Computed values

An O atom (bonded to 1 In, 1 Ga and 1 Zn; 3.09 Å from the defect) at an O vacancy (charge +2; the missing O was bonded to 1 In and 2 Zn; nearest metals In at 2.3 Å, Zn at 2.5 Å, Zn at 2.8 Å, Ga at 3.2 Å and Ga at 3.4 Å) in low-density non-crystalline InGaZnO4 (mass density 4.75 g/cm³) was studied in LAK on r2SCAN geometries (remark: such values missed their lab check; a learned potential made the glass), where its ¹⁷O quadrupole coupling C_Q (eQV_zz/h) equals 3.32 MHz.